Calculated properties

## FeNi3 (No. 123)
r2SCAN meta-GGA results
magnetic moment: 1.24 μB/atom
experiment: FeNi3 (Cu3Au type, Pm-3m): saturation moment per atom 1.2 μB (0 K, ordered state)

## Cu2In3Zr3 (No. 189)
r2SCAN meta-GGA results
Cu quadrupolar coupling magnitude: 13.9 MHz
position of the highest-frequency peak in the copper NQR spectrum: 6.96 MHz
zz component of the In electric-field-gradient tensor in its principal axis system: -9.16 ×10²¹ V/m²
ηQ(In): 0.03
In quadrupolar coupling magnitude: 171 MHz
position of the highest-frequency peak in the indium NQR spectrum: 28.5 MHz